Compound & Space group & Case & Theory & Density [g/cm³] & Cohesive energy [eV/atom] \\
\hline
La3CuO5 & Fmm2 & no spin & DFT-r2SCAN & 6.03 & 6.44 \\